{"compound": "reaction C2H3(g) → CH2(g) + CH(g)", "system": "parent molecule: vinyl radical", "method": "PBE0-D3(BJ)//ωB97X-D3(BJ)", "remark": "not checked against measurements", "bond dissociation energy at 0 K [eV]": 7.17}
{"compound": "dissociation of SiFClBrI into SiFBrI and Cl in the gas phase", "method": "ωB97M-V//ωB97X-D3(BJ)", "remark": "not checked against measurements", "bond dissociation energy at 0 K [eV]": 4.67}
{"compound": "gas-phase dissociation BH2(OSiMe3) → BH2 + OSiMe3", "method": "CCSD(T)//ωB97X-D3(BJ)", "remark": "not checked against measurements", "bond dissociation energy at 0 K [eV]": 6.59}
{"compound": "gas-phase dissociation LaMe3 → LaMe2 + CH3", "method": "CCSD(T)//ωB97X-D3(BJ)", "remark": "not checked against measurements", "bond dissociation energy at 0 K [eV]": 2.70}
{"compound": "the gas-phase dissociation BMe(OMe) → B(OMe) + CH3", "method": "CCSD(T)//ωB97X-D3(BJ)", "remark": "not checked against measurements", "bond dissociation energy at 0 K [eV]": 2.27}
{"compound": "the gas-phase dissociation HfCp2Me2 → HfCpMe2 + Cp", "method": "r2SCAN-D4//ωB97X-D3(BJ)", "remark": "not checked against measurements", "bond dissociation energy at 0 K [eV]": 4.26}
{"compound": "gas-phase dissociation FeCpH → FeH + Cp", "method": "CCSD(T)//ωB97X-D3(BJ)", "remark": "not checked against measurements; spin-contaminated", "bond dissociation energy at 0 K [eV]": 4.07}
{"compound": "gas-phase dissociation BCl2(NHMe) → BCl(NHMe) + Cl", "method": "B2GP-PLYP-D3(BJ)//ωB97X-D3(BJ)", "remark": "not checked against measurements", "bond dissociation energy at 0 K [eV]": 5.12}
{"compound": "the gas-phase dissociation CuCl(NMe3) → CuCl + NMe3", "method": "PBE0-D3(BJ)//ωB97X-D3(BJ)", "remark": "not checked against measurements", "bond dissociation energy at 0 K [eV]": 1.85}
{"compound": "gas-phase dissociation AsMe3 → AsMe2 + CH3", "method": "CCSD(T)//ωB97X-D3(BJ)", "remark": "not checked against measurements", "bond dissociation energy at 0 K [eV]": 2.74}
{"compound": "gas-phase dissociation HfBr(NMe2) → HfBr + NMe2", "method": "ωB97M-V//ωB97X-D3(BJ)", "remark": "not checked against measurements; the spin-orbit correction may lower a closed shell slightly too much", "bond dissociation energy at 0 K [eV]": 4.06}
{"compound": "gas-phase dissociation SbCl2(OEt) → SbCl(OEt) + Cl", "method": "r2SCAN-D4//ωB97X-D3(BJ)", "remark": "not checked against measurements", "bond dissociation energy at 0 K [eV]": 3.58}
{"compound": "dissociation of SiHCl2Br into SiHClBr and Cl in the gas phase", "method": "B2GP-PLYP-D3(BJ)//ωB97X-D3(BJ)", "remark": "not checked against measurements", "bond dissociation energy at 0 K [eV]": 4.60}
{"compound": "dissociation of CF3Cl into CF3 and Cl in the gas phase", "method": "B2GP-PLYP-D3(BJ)//ωB97X-D3(BJ)", "remark": "not checked against measurements", "bond dissociation energy at 0 K [eV]": 3.55}
{"compound": "dissociation of CrOBr2 into CrBr2 and O in the gas phase", "method": "B2GP-PLYP-D3(BJ)//ωB97X-D3(BJ)", "remark": "not checked against measurements; spin-contaminated", "bond dissociation energy at 0 K [eV]": 4.87}
{"compound": "gas-phase dissociation HfCl4(py) → HfCl4 + pyridine", "system": "py: pyridine", "method": "B2GP-PLYP-D3(BJ)//ωB97X-D3(BJ)", "remark": "not checked against measurements", "bond dissociation energy at 0 K [eV]": 1.12}
{"compound": "gas-phase dissociation SiF3(OPh) → SiF2(OPh) + F", "method": "r2SCAN-D4//ωB97X-D3(BJ)", "remark": "not checked against measurements", "bond dissociation energy at 0 K [eV]": 6.85}
{"compound": "the gas-phase dissociation FeBr(CO) → Fe(CO) + Br", "method": "PBE0-D3(BJ)//ωB97X-D3(BJ)", "remark": "not checked against measurements; a ground state's spin is unsure", "bond dissociation energy at 0 K [eV]": 4.29}
{"compound": "dissociation of MnBr(CO) into Mn(CO) and Br in the gas phase", "method": "B2GP-PLYP-D3(BJ)//ωB97X-D3(BJ)", "remark": "not checked against measurements; spin-contaminated; a ligand is only loosely held, with no true bond", "bond dissociation energy at 0 K [eV]": 3.14}
{"compound": "dissociation of FeF(CO)3 into Fe(CO)3 and F in the gas phase", "method": "r2SCAN-D4//ωB97X-D3(BJ)", "remark": "not checked against measurements; a ground state's spin is unsure", "bond dissociation energy at 0 K [eV]": 4.19}
{"compound": "reaction Si2H3(g) → SiH2(g) + SiH(g)", "system": "parent molecule: disilenyl radical", "method": "B2GP-PLYP-D3(BJ)//ωB97X-D3(BJ)", "remark": "not checked against measurements", "bond dissociation energy at 0 K [eV]": 2.46}
{"compound": "dissociation of WO2 into WO and O in the gas phase", "method": "CCSD(T)//ωB97X-D3(BJ)", "remark": "not checked against measurements; some of this molecule's thresholds have a large triples correction; a ground state's spin is unsure", "bond dissociation energy at 0 K [eV]": 6.71}
{"compound": "reaction CF3CN(g) → CF3(g) + CN(g)", "system": "parent molecule: trifluoroacetonitrile", "method": "r2SCAN-D4//ωB97X-D3(BJ)", "remark": "not checked against measurements", "bond dissociation energy at 0 K [eV]": 4.62}
{"compound": "the gas-phase dissociation Si(OMe)2 → Si(OMe) + OCH3", "method": "B2GP-PLYP-D3(BJ)//ωB97X-D3(BJ)", "remark": "not checked against measurements", "bond dissociation energy at 0 K [eV]": 4.77}
{"compound": "dissociation of OsO4 into OsO3 and O in the gas phase", "method": "ωB97M-V//ωB97X-D3(BJ)", "remark": "not checked against measurements; unsure, as CCSD(T) disagrees", "bond dissociation energy at 0 K [eV]": 4.06}
{"compound": "dissociation of FNO2 into FNO and O in the gas phase", "method": "CCSD(T)//ωB97X-D3(BJ)", "remark": "not checked against measurements", "bond dissociation energy at 0 K [eV]": 2.74}
{"compound": "reaction NbCl4(NCO)(g) → NbCl4(g) + NCO(g)", "method": "r2SCAN-D4//ωB97X-D3(BJ)", "remark": "not checked against measurements", "bond dissociation energy at 0 K [eV]": 3.31}
{"compound": "the gas-phase dissociation AlBr3(NCMe) → AlBr3 + MeCN", "system": "NCMe: acetonitrile", "method": "PBE0-D3(BJ)//ωB97X-D3(BJ)", "remark": "not checked against measurements", "bond dissociation energy at 0 K [eV]": 1.22}
{"compound": "gas-phase dissociation WF5(OtBu) → WF4(OtBu) + F", "method": "ωB97M-V//ωB97X-D3(BJ)", "remark": "not checked against measurements", "bond dissociation energy at 0 K [eV]": 4.94}
{"compound": "dissociation of RuOI2 into RuI2 and O in the gas phase", "method": "ωB97M-V//ωB97X-D3(BJ)", "remark": "not checked against measurements; unsure, as CCSD(T) disagrees; a ground state's spin is unsure", "bond dissociation energy at 0 K [eV]": 4.18}
{"compound": "the gas-phase dissociation GeOCl → GeCl + O", "method": "r2SCAN-D4//ωB97X-D3(BJ)", "remark": "not checked against measurements", "bond dissociation energy at 0 K [eV]": 4.29}
{"compound": "dissociation of RhBr4 into RhBr3 and Br in the gas phase", "method": "ωB97M-V//ωB97X-D3(BJ)", "remark": "not checked against measurements; a ground state's spin is unsure", "bond dissociation energy at 0 K [eV]": 1.38}